Calculated properties

Compound  Space group  System  Functional  Result
(11-20)-oriented ordered In0.5Al0.5P0.5As0.5 surface  R3m, No. 160  thickness t = 4.1 Å  PBEsol  ionization potential 5.56 eV
ferroelectric LiTaO3  R3c  (11-20) surface, 10.3 Å film  PBEsol  electron affinity 3.33 eV
(11-20)-oriented ordered Cd0.5Hg0.5Se surface  P3m1, No. 156  thickness t = 8.7 Å  HSE06  electron affinity 4.23 eV
V2NbMo3S12  -  ultrathin sheet  LDA  work function 6.22 eV